First-principles data

With r2SCAN+rVV10, we obtain for a bismuth-on-lead substitution (BiPb) in tetragonal In4Sn3Pb (space group No. 121) (1 out of 4) (remark: doubtful: it includes the strain energy of another functional's geometry) a substitutional energy of -0.2 eV.
Calculations on Cl substituting for S (next to 3 Re) in MoRe3S4Te4 (space group R3m) (1 in 8) with DFT (PBE) (remark: doubtful: it includes the strain energy of another functional's geometry) yield a substitutional energy of 1.4 eV.
With vdW-DF, we obtain for Si substituting for Ga in LiAg2Ga (space group Fm-3m) (1 in 8) (remark: doubtful: it includes the strain energy of another functional's geometry) a substitutional energy of 0.6 eV.
Calculations on an antimony-on-tellurium substitution (SbTe) (site 4 of 5) in trigonal Cd5ZnSeTe5 (space group No. 156) (1 out of 15) with AM05 (remark: doubtful: it includes the strain energy of another functional's geometry) yield a substitutional energy of 1.6 eV.